Simulation summary

formula, case, method, remark, result
*CH₂CCH₂ → *CH₂CCH + *H over Ir(211), -, harmonic transition-state theory on RPBE//rev-vdW-DF2, -, "log10 k_fwd (s⁻¹) at 200 °C 4.9; log10 k_fwd (s⁻¹) at 300 °C 6.3; log10 k_fwd (s⁻¹) at 400 °C 7.3; 300 °C reverse rate constant per site at unit coverages, log10(k/s⁻¹) 3.8; base-10 logarithm of the reactive sticking coefficient at 300 °C 0.0"
*CCHCHCCHO → *CHCCHCHC + *O over Rh(211), -, harmonic transition-state theory on rev-vdW-DF2, this method missed its lab check on barriers, "log10 k_fwd (s⁻¹) at 200 °C 4.6; log10 k_fwd (s⁻¹) at 300 °C 6.0; log10 k_fwd (s⁻¹) at 400 °C 7.0; 300 °C reverse rate constant per site at unit coverages, log10(k/s⁻¹) 2.7"
Si₂H₆* + Br* → SiH₃SiH₂* + HBr* on Si-terminated tetragonal MoSi₂(112), -, harmonic transition-state theory on RPBE//rev-vdW-DF2, "a lower path, on which other bonds change too, may exist", "lg(kf/s⁻¹) at 200 °C, site-normalised, unit coverages -2.3; lg(kf/s⁻¹) at 300 °C, site-normalised, unit coverages 0.3; lg(kf/s⁻¹) at 400 °C, site-normalised, unit coverages 2.0; 300 °C reverse rate constant per site at unit coverages, log10(k/s⁻¹) 5.5"
reaction Ru(acac)2(CO)2* → Ru(CH3C(O)CHC(CH2)O)(acac)(CO)2* + H* on Ru(0001) precovered with 7.5 H per nm², "1.59 nm² cell, acac: acetylacetonate", harmonic transition-state theory on rev-vdW-DF2, "this method missed its lab check on clean surfaces' barriers; may be too fast, as any rise to the separated fragments isn't counted", log10 k_fwd (s⁻¹) at 200 °C 12.7; log10 k_fwd (s⁻¹) at 300 °C 12.8; log10 k_fwd (s⁻¹) at 400 °C 12.9
Mo(C₂H₄)Br₃* dissociation into MoBr₃* and C₂H₄* on Mo(110), -, harmonic transition-state theory on r2SCAN+rVV10//rev-vdW-DF2, "the same calculation in rev-vdW-DF2 missed its lab check on barriers; a lower path, on which other bonds change too, may exist; a reactant or product has no intact minimum; further bonds break past the saddle", log10 k_fwd (s⁻¹) at 200 °C 3.1; log10 k_fwd (s⁻¹) at 300 °C 4.8; log10 k_fwd (s⁻¹) at 400 °C 5.9
scission of chain-like *C6 into *CCCC and *C2 on the Ni/Si-terminated (111) facet of NiSi, chain-C6: a chain of bare carbon atoms, harmonic transition-state theory on RPBE//rev-vdW-DF2, "the surface itself rearranges; the saddle has no imaginary mode on a rigid slab; the barrier may be too low, as DFT didn't follow the whole path", log10 k_fwd (s⁻¹) at 200 °C 2.3; log10 k_fwd (s⁻¹) at 300 °C 4.3; log10 k_fwd (s⁻¹) at 400 °C 5.7
adsorbed-state dissociation Al(N(CH₃)₂)I2* → AlI₂* + N(CH₃)₂* on Al₃Sc(111) terminated by both Al and Sc, -, harmonic transition-state theory on rev-vdW-DF2, this method missed its lab check on barriers, "log10 k_fwd (s⁻¹) at 200 °C 4.2; log10 k_fwd (s⁻¹) at 300 °C 5.8; log10 k_fwd (s⁻¹) at 400 °C 7.0; 300 °C reverse rate constant per site at unit coverages, log10(k/s⁻¹) 9.4; base-10 logarithm of the reactive sticking coefficient at 300 °C 0.0"
surface decomposition of SiF₂I₂* to SiFI₂* + F* on the Si termination of Mo₃Si(110), -, harmonic transition-state theory on RPBE//rev-vdW-DF2, -, "log10 k_fwd (s⁻¹) at 200 °C -1.7; log10 k_fwd (s⁻¹) at 300 °C 0.8; log10 k_fwd (s⁻¹) at 400 °C 2.7; 300 °C reverse rate constant per site at unit coverages, log10(k/s⁻¹) -3.0; base-10 logarithm of the reactive sticking coefficient at 300 °C -12.1"
CH₃NH₂* → CH₃NH* + H* on Co/Si-terminated CoSi(100), -, harmonic transition-state theory on r2SCAN+rVV10//rev-vdW-DF2, the same calculation in rev-vdW-DF2 missed its lab check on barriers; the slab's lower magnetic state isn't used, "log10 k_fwd (s⁻¹) at 200 °C 1.6; log10 k_fwd (s⁻¹) at 300 °C 3.5; log10 k_fwd (s⁻¹) at 400 °C 4.9; 300 °C reverse rate constant per site at unit coverages, log10(k/s⁻¹) 3.3; base-10 logarithm of the reactive sticking coefficient at 300 °C -0.3"
surface decomposition of TaI₂* to TaI* + I* on the Al termination of Al₃Ta(110), -, harmonic transition-state theory on rev-vdW-DF2, this method missed its lab check on barriers, "log10 k_fwd (s⁻¹) at 200 °C 4.9; log10 k_fwd (s⁻¹) at 300 °C 6.2; log10 k_fwd (s⁻¹) at 400 °C 7.1; 300 °C reverse rate constant per site at unit coverages, log10(k/s⁻¹) 10.7"
PH₂* dissociation to PH* + H* on Ni-terminated δ-Ni₂Si(100) (cell axes ordered b < a < c), -, harmonic transition-state theory on rev-vdW-DF2, this method missed its lab check on barriers, "log10 k_fwd (s⁻¹) at 200 °C 9.7; log10 k_fwd (s⁻¹) at 300 °C 10.3; log10 k_fwd (s⁻¹) at 400 °C 10.7; 300 °C reverse rate constant per site at unit coverages, log10(k/s⁻¹) 10.7"
reaction SiF₂CH₃* → CH₃* + SiF₂* on Si-terminated MnP-type RhSi(011) (axes b < a < c), -, harmonic transition-state theory on RPBE//rev-vdW-DF2, -, "log10 k_fwd (s⁻¹) at 200 °C 6.2; log10 k_fwd (s⁻¹) at 300 °C 7.3; log10 k_fwd (s⁻¹) at 400 °C 8.1; 300 °C reverse rate constant per site at unit coverages, log10(k/s⁻¹) 2.3"
"surface reaction SiCl₃I_ad → SiCl₃_ad + I_ad on Si-precovered, Si-terminated C54-TiSi₂(111) (8.8 Si_ad nm⁻²)", 1.36 nm² cell, harmonic transition-state theory on rev-vdW-DF2, this method missed its lab check on clean surfaces' barriers, "log10 k_fwd (s⁻¹) at 200 °C 8.2; log10 k_fwd (s⁻¹) at 300 °C 9.0; log10 k_fwd (s⁻¹) at 400 °C 9.5; 300 °C reverse rate constant per site at unit coverages, log10(k/s⁻¹) 1.8; base-10 logarithm of the reactive sticking coefficient at 300 °C -3.9"
dissociation of Mo(HBr)(NH₂)Br₃* into Mo(NH₂)Br₃* and HBr* on Mo/N-terminated β-Mo₂N(001), -, harmonic transition-state theory on optB88-vdW//rev-vdW-DF2, the same calculation in rev-vdW-DF2 missed its lab check on barriers, "log10 k_fwd (s⁻¹) at 200 °C 11.4; log10 k_fwd (s⁻¹) at 300 °C 11.8; log10 k_fwd (s⁻¹) at 400 °C 12.0; 300 °C reverse rate constant per site at unit coverages, log10(k/s⁻¹) 10.1"
Al(C₂H₅)Cl* → Al(C₂H₅)* + Cl* on Al/Ni-terminated NiAl(110), -, harmonic transition-state theory on r2SCAN+rVV10//rev-vdW-DF2, the same calculation in rev-vdW-DF2 missed its lab check on barriers; no saddle was found on the path, log10 k_fwd (s⁻¹) at 200 °C 9.5; log10 k_fwd (s⁻¹) at 300 °C 10.2; log10 k_fwd (s⁻¹) at 400 °C 10.7
the reaction cyclo[CH2CH2CH2CH2CH]* → cyclo[CH2CH2CH2CHCH]* + H* on Al/Ir-terminated IrAl(110), -, harmonic transition-state theory on optB88-vdW//rev-vdW-DF2, the same calculation in rev-vdW-DF2 missed its lab check on barriers, "log10 k_fwd (s⁻¹) at 200 °C 7.3; log10 k_fwd (s⁻¹) at 300 °C 8.2; log10 k_fwd (s⁻¹) at 400 °C 8.8; 300 °C reverse rate constant per site at unit coverages, log10(k/s⁻¹) 1.8"
the reaction ZnCl2* → ZnCl* + Cl* on Ni(111), -, harmonic transition-state theory on optB88-vdW//rev-vdW-DF2, the same calculation in rev-vdW-DF2 missed its lab check on barriers, "log10 k_fwd (s⁻¹) at 200 °C 11.7; log10 k_fwd (s⁻¹) at 300 °C 11.8; log10 k_fwd (s⁻¹) at 400 °C 11.9; 300 °C reverse rate constant per site at unit coverages, log10(k/s⁻¹) 8.2; base-10 logarithm of the reactive sticking coefficient at 300 °C 0.0"
the reaction CH3NCH* → CH3N* + CH* on Al/Co-terminated CoAl(110), -, harmonic transition-state theory on rev-vdW-DF2, this method missed its lab check on barriers, "log10 k_fwd (s⁻¹) at 200 °C 2.2; log10 k_fwd (s⁻¹) at 300 °C 4.2; log10 k_fwd (s⁻¹) at 400 °C 5.5; 300 °C reverse rate constant per site at unit coverages, log10(k/s⁻¹) 1.8"
surface decomposition of Ti(C₂H₅)I₃* to Ti(C₂H₄)I₃* + H* on the Al termination of Al₃Ti(110), -, harmonic transition-state theory on rev-vdW-DF2, this method missed its lab check on barriers; further bonds break past the saddle, "log10 k_fwd (s⁻¹) at 200 °C 4.7; log10 k_fwd (s⁻¹) at 300 °C 6.2; log10 k_fwd (s⁻¹) at 400 °C 7.3; 300 °C reverse rate constant per site at unit coverages, log10(k/s⁻¹) 8.7"
dissociation of adsorbed CHCHCHCHCHCH₂CHC into CHCHCHCHCHCHCHC* and H* on Al-terminated θ-CuAl₂(001), -, harmonic transition-state theory on r2SCAN+rVV10//rev-vdW-DF2, the same calculation in rev-vdW-DF2 missed its lab check on barriers, "log10 k_fwd (s⁻¹) at 200 °C 3.5; log10 k_fwd (s⁻¹) at 300 °C 5.3; log10 k_fwd (s⁻¹) at 400 °C 6.6; 300 °C reverse rate constant per site at unit coverages, log10(k/s⁻¹) 7.1"
AlH(CH₃)₂F* → AlH(CH₃)₂* + F* on Al/Rh-terminated RhAl(110), -, harmonic transition-state theory on RPBE//rev-vdW-DF2, a pose with a barely broken bond is lower, log10 k_fwd (s⁻¹) at 200 °C 5.1; log10 k_fwd (s⁻¹) at 300 °C 6.5; log10 k_fwd (s⁻¹) at 400 °C 7.5
AlH(CH₃)₂F(ads) + TiF₃(ads) → Ti(CH₃)F₃(ads) + AlH(CH₃)F(ads) on Al-terminated γ-TiAl(110), -, harmonic transition-state theory on rev-vdW-DF2, "this method missed its lab check on barriers; the barrier may be too low, as DFT didn't follow the whole path", "lg(kf/s⁻¹) at 200 °C, site-normalised, unit coverages 6.9; lg(kf/s⁻¹) at 300 °C, site-normalised, unit coverages 7.5; lg(kf/s⁻¹) at 400 °C, site-normalised, unit coverages 8.0; 300 °C reverse rate constant per site at unit coverages, log10(k/s⁻¹) 2.4"
elementary step Ti(CH₃)(NH₃)Cl₃* → Ti(CH₃)Cl₃* + NH₃* on TiN(100) with mixed N/Ti termination, -, harmonic transition-state theory on rev-vdW-DF2, "this method missed its lab check on barriers; only an estimate, as no saddle converged", log10 k_fwd (s⁻¹) at 200 °C 7.3; log10 k_fwd (s⁻¹) at 300 °C 8.6; log10 k_fwd (s⁻¹) at 400 °C 9.5